First-principles data

Formula; System; Method; Lowest of the three vibrational frequencies of F (host atoms fixed) [cm-1]; Middle of the three vibrational frequencies of F (host atoms fixed) [cm-1]; Highest of three vibrational eigenfrequencies with only the F atom free to move [cm-1]
surface-bound F atom on the Al-terminated RuAl(100) slab; F coverage 9.8 atoms/nm² (7 per cell), most weakly bound adatom at its most stable site, the rest staying adsorbed; rev-vdW-DF2; 137; 208; 400